{"formula": "Sc4GeAsTe2", "sg": "P2/m", "xc": "PET-OMat-S (machine-learned potential)", "lowest zone-center optical phonon frequency (negative if imaginary) [cm-1]": 76.54}
{"formula": "Zr2TiSe3Te3", "sg": "P3m1", "xc": "HSE06", "calculated band gap E_g [eV]": 0.00}